[HSE06 on r2SCAN geometries] amorphous Ga-Zn-O with Ga:Zn = 1:1, Ga atom (bonded to 4 O; 3.77 Å from the defect) at an O vacancy (charge 0; the missing O was bonded to 2 Ga and 1 Zn; nearest metals Ga at 1.5 Å, Ga at 1.7 Å, Zn at 2.5 Å, Ga at 3.5 Å and Ga at 3.8 Å) (remark: such values missed their lab check; a learned potential made the glass): NQCC C_Q for Ga-71 = 15.7 MHz
[LAK on r2SCAN geometries] amorphous In-Ga-O with In:Ga = 1:2, O atom (bonded to 3 Ga; 3.20 Å from the defect) at interstitial H (charge -1; as a hydroxyl; nearest metals Ga at 2.5 Å, Ga at 2.5 Å, Ga at 2.5 Å, Ga at 2.6 Å and In at 2.8 Å) (remark: such values missed their lab check; a learned potential made the glass; metals trap two of the electrons, and in HSE06 such forms are almost never as stable as charge +1; includes a lasting rearrangement of the glass): nuclear quadrupole coupling constant C_Q of ¹⁷O = 6.71 MHz
[r2SCAN+rVV10] polar orthorhombic (Pca21) Hf₀.₇₅Zr₀.₂₅O₂ with Mg on 6.25% of the cation sites and compensating vacancies on 3.12% of the O sites, stress-free, one quasi-random Hf23Zr7Mg2O62 cell, uniform polarization reversal through the tetragonal structure (remark: not checked against measurements): polarisation switching barrier = 39.3 meV per formula unit, ΔE between final and initial polarization states, E_final − E_initial, with dopants kept on their original sites = 4.0 meV per formula unit, spontaneous polarization P_s (half the switched charge along c) = 46.4 μC/cm²
[LC-ωPBE-D3(BJ)/SMD//B3LYP-D4 with no outer waters] aqueous conversion of [Ce(C2H3O2)3(H2O)4] (distorted tricapped trigonal prismatic, doublet, ligand bound by 5 carboxyl O) to [Ce(C2H3O2)3(H2O)5] (capped square antiprismatic, doublet, ligand bound by 4 carboxyl O), balanced by liquid water; ligand, in any protonation state: acetate (remark: not checked against measurements): standard free energy change ΔG° at 25 °C = 13.5 kJ/mol